Simulation summary

When Lu3ScO6 [R-3, no. 148] is calculated with DFT-HSE06, the calculated E_gap is 5.95 eV.

We ran DFT-r2SCAN on ScBe2 [Fd-3m, no. 227] and found that its formation energy is -0.10 eV per atom.

When ZnPt17S36 [P2/m] is calculated with HSE06+D3, the volume per atom is 16.9 Å3/atom.

We ran DFT-r2SCAN on the C(i) defect in Hf6Pd16Al7 [Fm-3m, no. 225] and found that its C binding energy (one added atom) is 1.63 eV, its relaxation volume of one C interstitial is -0.2 Å³ and its total magnetic moment of the cell with one extra C atom relative to the pristine cell is 0.00 Bohr magnetons.

When Ti2CoSi2 [C2/m] is calculated with DFT-r2SCAN, the net magnetization is 0.00 μ_B/atom.

When cubic ThP2O7 (100) is calculated with DFT-r2SCAN, the surface energy is 0.67 J m⁻².

We ran r2SCAN+rVV10 on CaPbMgWO6 [Pc] and found that its volume per atom is 12.1 Å3/atom.

We ran DFT-r2SCAN on Ti2Cu2O (11-22) [P-3m1, no. 164] and found that its surface energy is 1.31 J m⁻².

When the neutral V(N) defect in Ca8AuB5N10 [P4/mmm, no. 123] is calculated with DFT-r2SCAN (remark: unsure), the net magnetic moment of the vacancy supercell relative to the pristine supercell is 0.00 Bohr magnetons.

When elpasolite Cs2KAlF6 (111) is calculated with DFT-r2SCAN, the ionisation energy is 5.83 eV.

We ran DFT-r2SCAN on Ti3Co4Be7Si (331) [Fm-3m, no. 225] (without spin polarization) and found that its surface energy is 2.81 J m⁻².

We ran DFT-r2SCAN on LiBO2 [P2_1/c, no. 14] and found that its B0 is 62 GPa.

We ran DFT-r2SCAN on cubic YHO [F-43m, no. 216] and found that its net magnetization is 0.00 μ_B/atom.

We ran DFT-r2SCAN on CsGaTeS [C2/c] and found that its formation energy is -1.10 eV per atom.

We ran r2SCAN+U on Ba15BiCu8W8O48 [Pm, no. 6] and found that its volume per atom is 13.6 Å3/atom.

We ran DFT-r2SCAN on Sr5W3O14 [Aea2, no. 41] and found that its calculated E_gap is 2.84 eV.